Simulation summary

* an O vacancy with added H near the interface of amorphous HfO2 on amorphous InGaZnO4, 5.7 Å into the amorphous HfO2 from interface 1: HISS (remark: one site in one model; a lower structure may be missing; the passivant doesn't stay bonded at the defect; includes a wider rearrangement of the stack; not checked against measurements) energy of reaction for passivation, atoms referenced to H2 molecules, Fermi energy at midgap of a-InGaZnO4 (negative = exothermic) -2.55 eV